NbWCN in Pmm2, -3% equibiaxial strain in (010) by PET-OMat-S (machine-learned potential) -> lowest zone-center optical phonon frequency (negative if imaginary) 206.1 cm-1
Sr2PbHfO6 in Pmm2 by MACE-MPA-0 (machine-learned potential) -> lowest zone-center optical phonon frequency (negative if imaginary) -46.27 cm-1
NiBr2 in R-3m, +0.8% equibiaxial strain in (0001) by CHGNet 0.3.0+D3(BJ) (machine-learned potential) -> lowest zone-center optical phonon frequency (negative if imaginary) 48.34 cm-1
CoLaScO4 in I4mm by CHGNet 0.3.0 (machine-learned potential) -> lowest zone-center optical phonon frequency (negative if imaginary) -217.2 cm-1